Calculated properties

Within DFT-PBE, the AlYLiSi2(100) surface (space group No. 44) (film thickness 4.0 Å) is found to have a mean nearest-neighbour distance of 2.564 Å, a z_max − z_min of the slab's atomic positions of 3.010 Å and a minimum interatomic distance of 2.358 Å.
Within PBE+D3(BJ), a free-standing 2D crystal of NbSeTe (space group No. 186) (3 ML) is found to have a mean nearest-neighbour distance of 2.657 Å, a vertical height h between the lowest and highest atoms of 16.68 Å and a mean interlayer distance of 6.575 Å.
Within DFT-PBE, the Ag3Pd(100) surface (space group No. 58) (film thickness 10.0 Å) is found to have a mean nearest-neighbour distance of 2.836 Å, a z_max − z_min of the slab's atomic positions of 8.915 Å and a minimum interatomic distance of 2.812 Å.
the TiVO4(010) surface (space group No. 65) (film thickness 9.8 Å) was studied in DFT-PBEsol, where its mean nearest-neighbour distance equals 1.875 Å, its z_max − z_min of the slab's atomic positions equals 8.871 Å and its minimum interatomic distance equals 1.782 Å.
Within DFT (LDA), the (110) surface of zinc-blende GaN (space group F-43m) (7.9 Å film) is found to have a mean nearest-neighbour distance of 1.884 Å, a z_max − z_min of the slab's atomic positions of 6.354 Å and a minimum interatomic distance of 1.826 Å.
A free-standing 2D crystal of NiSe (space group No. 129) (3 ML) was studied in PBE+D3(BJ), where its mean nearest-neighbour distance equals 2.353 Å, its vertical height h between the lowest and highest atoms equals 13.34 Å and its mean interlayer distance equals 5.157 Å.
the AgW2(001) surface (space group No. 69) (film thickness 13.9 Å) was studied in DFT-r2SCAN, where its mean nearest-neighbour distance equals 2.714 Å, its z_max − z_min of the slab's atomic positions equals 11.78 Å and its minimum interatomic distance equals 2.714 Å.
A free-standing 2D crystal of ordered W0.5Mo0.5O3 (space group No. 38) (2 ML) was studied in rev-vdW-DF2, where its mean nearest-neighbour distance equals 1.811 Å, its vertical height h between the lowest and highest atoms equals 13.64 Å and its mean interlayer distance equals 7.260 Å.
The (0001) surface of Si3As3N (space group P63/m) (3.8 Å film) was studied in DFT-r2SCAN, where its mean nearest-neighbour distance equals 2.057 Å, its z_max − z_min of the slab's atomic positions equals 2.746 Å and its minimum interatomic distance equals 1.779 Å.
The (100) surface of ZrTiSi2 (space group P21/m) (15.4 Å film) was studied in DFT-PBEsol, where its mean nearest-neighbour distance equals 2.542 Å, its z_max − z_min of the slab's atomic positions equals 13.91 Å and its minimum interatomic distance equals 2.426 Å.
Within DFT-PBE, the (11-20) surface of HgCd2S2Se (space group P3m1) (6.4 Å film) is found to have a mean nearest-neighbour distance of 2.544 Å, a z_max − z_min of the slab's atomic positions of 4.854 Å and a minimum interatomic distance of 2.491 Å.
Within DFT-PBEsol, the Al3PSb2(100) surface (space group No. 44) (film thickness 10.5 Å) is found to have a mean nearest-neighbour distance of 2.454 Å, a z_max − z_min of the slab's atomic positions of 9.080 Å and a minimum interatomic distance of 2.320 Å.
the Mo2N(11-20) surface (space group No. 166) (film thickness 7.3 Å) was studied in DFT-PBE, where its mean nearest-neighbour distance equals 2.054 Å, its z_max − z_min of the slab's atomic positions equals 6.203 Å and its minimum interatomic distance equals 1.949 Å.
A free-standing 2D crystal of PtSnSe4 (space group No. 10) (1L) was studied in rVV10, where its mean nearest-neighbour distance equals 2.601 Å, its vertical height h between the lowest and highest atoms equals 3.071 Å, its cell parameter a equals 3.834 Å and its length of lattice vector b equals 6.634 Å.
Within DFT-r2SCAN, the Pt2Mo-type Ni2V(100) surface (space group No. 71) (film thickness 6.2 Å) is found to have a mean nearest-neighbour distance of 2.392 Å, a z_max − z_min of the slab's atomic positions of 4.821 Å and a minimum interatomic distance of 2.354 Å.
A free-standing 2D crystal of GeSb2Se2Te2 (space group No. 160) (2 ML) was studied in rev-vdW-DF2, where its mean nearest-neighbour distance equals 2.878 Å, its vertical height h between the lowest and highest atoms equals 24.43 Å and its mean interlayer distance equals 13.50 Å.
the anti-NiAs-type NbN(10-10) surface (film thickness 5.1 Å) was studied in DFT-r2SCAN, where its mean nearest-neighbour distance equals 2.136 Å, its z_max − z_min of the slab's atomic positions equals 3.820 Å and its minimum interatomic distance equals 2.119 Å.
A free-standing 2D crystal of MoSeTe (space group No. 31) (2 ML) was studied in PBE+D3(BJ), where its mean nearest-neighbour distance equals 2.605 Å, its vertical height h between the lowest and highest atoms equals 10.38 Å and its mean interlayer distance equals 6.465 Å.
Within DFT-PBEsol, the GdB12(001) surface (space group No. 225) (film thickness 7.5 Å) is found to have a mean nearest-neighbour distance of 1.750 Å, a z_max − z_min of the slab's atomic positions of 5.992 Å and a minimum interatomic distance of 1.650 Å.
A free-standing 2D crystal of Ga3AlTe2SeS was studied in DFT-PBEsol, where its mean nearest-neighbour distance equals 2.461 Å, its vertical height h between the lowest and highest atoms equals 4.928 Å, its cell parameter a equals 3.863 Å, its length of lattice vector b equals 6.677 Å, its average distance from Al to its 4 nearest neighbors equals 2.445 Å and its average distance from Ga to its 4 nearest neighbors equals 2.535 Å.
The (100) surface of Sc3Ga2N5 (space group C2/m) (10.4 Å film) was studied in DFT (LDA), where its mean nearest-neighbour distance equals 2.057 Å, its z_max − z_min of the slab's atomic positions equals 9.621 Å and its minimum interatomic distance equals 1.914 Å.
the FeNaCs2F6(110) surface (space group No. 225) (film thickness 12.3 Å) was studied in DFT-PBEsol, where its mean nearest-neighbour distance equals 2.191 Å, its z_max − z_min of the slab's atomic positions equals 11.75 Å and its minimum interatomic distance equals 1.885 Å.
A free-standing 2D crystal of GeAsSe (space group No. 52) (3 ML) was studied in PBE+D3(BJ), where its mean nearest-neighbour distance equals 2.411 Å, its vertical height h between the lowest and highest atoms equals 15.01 Å and its mean interlayer distance equals 5.810 Å.
Within DFT-PBE, a slab model of the (001) surface of TaC (ca. 13 Å thick, outermost tantalum exchanged for zirconium) is found to have a mean nearest-neighbour distance of 2.234 Å, a vertical height h between the lowest and highest atoms of 11.32 Å and a d_NN between a substituted site and the rest of the film of 2.233 Å.